Calculated properties

r²SCAN gives Hf5Sc3N8 [No. 166] a net magnetic moment of 0.00 μB/atom.
r²SCAN predicts that Pd2Ta3 [No. 139] has a net magnetic moment of 0.00 μB/atom.
r²SCANh gives RuCd3Hg8Te12 [No. 1] a net magnetic moment of 0.06 μB/atom.
r²SCAN predicts that Gd2Ru2In [P4/mbm] has a net magnetic moment of 2.82 μB/atom.
r²SCAN predicts that Al72AuLa23 [No. 187] has a net magnetic moment of 0.00 μB/atom.
r²SCAN predicts that InNi2Sc2 [No. 65] has a net magnetic moment of 0.00 μB/atom.
r²SCAN gives Ni4PdPt3 [P4/mmm] a net magnetic moment of 0.64 μB/atom.
HSE gives BiGeTe3 [No. 162] a net magnetic moment of 0.00 μB/atom.
r²SCAN+rVV10 predicts that HgPo [Fm-3m] has a net magnetic moment of 0.00 μB/atom.
HSE predicts that petedunnite (ZnCaSi2O6) [No. 15] has a net magnetic moment of 0.00 μB/atom.
r²SCAN gives ZnMg3Li [No. 63] a net magnetic moment of 0.00 μB/atom.
r²SCAN gives CoLa3O7 [No. 63] a net magnetic moment of 0.18 μB/atom.
r²SCAN gives Ti6O2N3 [C2/m] a net magnetic moment of 0.00 μB/atom.
r²SCAN+U predicts that NbV3O8 [Cm] has a net magnetic moment of 0.00 μB/atom.
r²SCANh predicts that Ti3O16C5 [No. 1] has a net magnetic moment of 0.00 μB/atom.
r²SCAN+U predicts that Ni3LiO4 [No. 12] has a net magnetic moment of 0.12 μB/atom.
HSE gives HfZn2O4 [No. 91] a net magnetic moment of 0.00 μB/atom.
HSE06+D3 gives PtGeSe [No. 29] a net magnetic moment of 0.00 μB/atom.
r²SCAN gives TiCs2S3 [No. 63] a net magnetic moment of 0.00 μB/atom.
r²SCAN gives Al8Mo3 [No. 12] a net magnetic moment of 0.00 μB/atom.
optB86b-vdW predicts that CuBa [No. 194] has a net magnetic moment of 0.00 μB/atom.
r²SCAN+rVV10 predicts that Ga4Bi3As [P-43m] has a net magnetic moment of 0.00 μB/atom.
r²SCAN+rVV10 predicts that AcI3 [No. 194] has a net magnetic moment of 0.00 μB/atom.
r²SCAN predicts that CaZn4S5 [P3m1] has a net magnetic moment of 0.00 μB/atom.